Task: estimate the r2SCAN molecular dynamics result for the recoil ejection of OH from the surface of rearranged form of hydroxylated hexagonal La2O3(0001), with OH (kick along the outward normal to the group OH as a whole, which has 2 O-La bonds to the surface and whose O lies 0.76 Å below the highest atom, 1.20 nm² cell at 0 K) (remark: not checked against measurements).
Answer: estimated residual outward kinetic energy of OH after escape, for a recoil energy of 8.102 eV 2.22 eV